{"compound": "a 6-atom Sn cluster on monolayer h-BN", "system": "lowest heaped or upright form", "method": "r2SCAN+rVV10", "shortest Sn-Sn distance within the cluster [Å]": 2.87, "shortest distance to a surface N atom [Å]": 3.48, "net Bader charge on the cluster [e]": 0.05, "net Hirshfeld spin moment on the cluster [μB]": 0.0, "adhesion energy against the free cluster frozen in this shape (positive if bound) [eV]": 0.57}
{"compound": "a 2-atom Sn cluster on monolayer 1T-PtSe2", "system": "lowest flat-lying form", "method": "r2SCAN+rVV10", "shortest Sn-Sn distance within the cluster [Å]": 2.88, "shortest distance to a surface Se atom [Å]": 2.65, "net Bader charge on the cluster [e]": 0.60, "net Hirshfeld spin moment on the cluster [μB]": 0.5, "adhesion energy against the free cluster frozen in this shape (positive if bound) [eV]": 1.83}